With MS1, we obtain for Fe2S3N (Pm) a magnetic moment per atom of 0.16 μB per atom.
With HSE, we obtain for LiTiTe₂ (P3̄m1, no. 164) a magnetic moment per atom of 0.25 μB per atom.
Calculations on KGdS₂ (R3̄m, no. 166) with HISS yield a magnetic moment per atom of 1.75 μB per atom.
With GGA-PBEsol, we obtain for a ScMn₂Al₅(100) slab (I4/mmm, no. 139) (5.9 Å thick layer) a magnetic moment per atom of 0.70 μB per atom.